Computed values

## Li3BiSe4 (No. 139)
HSEsol results
density of states within about 0.2 eV of the Fermi energy: 0.539 states/eV per atom

## Ti2PtAl3 (No. 166)
HSEsol+SOC results
density of states within about 0.2 eV of the Fermi energy: 0.520 states/eV per atom

## MnPtCo4 (Cmmm)
AM05 results
density of states within about 0.2 eV of the Fermi energy: 0.872 states/eV per atom
spin polarization near E_F: -41.16 %
largest local magnetic moment (spin contribution): 3.213 Bohr magnetons

## HfTaCN (P3m1)
GGA-PBEsol results
density of states within about 0.2 eV of the Fermi energy: 0.468 states/eV per atom

## Fe2Ir (No. 12)
DFT-LDA results
density of states within about 0.2 eV of the Fermi energy: 1.152 states/eV per atom
spin polarization near E_F: 0.23 %
largest local magnetic moment (spin contribution): 2.332 Bohr magnetons

## Ta2SnSe4 (No. 44), ε_biax = +2.4% in the (100) plane
SOGGA results
density of states within about 0.2 eV of the Fermi energy: 0.382 states/eV per atom

## MnFe5Al4 (No. 123)
r²SCAN results
density of states within about 0.2 eV of the Fermi energy: 0.911 states/eV per atom
spin polarization near E_F: -53.39 %
largest local magnetic moment (spin contribution): 2.871 Bohr magnetons

## HfTiSiGe (No. 11), +2.4% (001) biaxial strain, out-of-plane dimension fixed
TPSS results
density of states within about 0.2 eV of the Fermi energy: 0.415 states/eV per atom

## Ru3CoAl4 (No. 139), ε_biax = +0.5% in the (110) plane
vdW-DF3-opt1 results
density of states within about 0.2 eV of the Fermi energy: 0.667 states/eV per atom

## Mg2PdAl (No. 123), uniaxially strained by -1.2% along [100]
mBEEF results
density of states within about 0.2 eV of the Fermi energy: 0.326 states/eV per atom
mean carrier speed at the Fermi energy: 9.446 10⁵ m/s
energy relative to the unstrained structure: -0.087 meV per atom
applied uniaxial stress (σ > 0 for tension): -0.223 GPa

## TaCo (No. 221)
DFT-LDA results
remark: not the ground state
density of states within about 0.2 eV of the Fermi energy: 1.443 states/eV per atom
mean carrier speed at the Fermi energy: 3.741 10⁵ m/s
largest local magnetic moment (spin contribution): 0.000 Bohr magnetons

## InLaS2 (R-3m)
WC results
density of states within about 0.2 eV of the Fermi energy: 0.447 states/eV per atom
mean carrier speed at the Fermi energy: 5.112 10⁵ m/s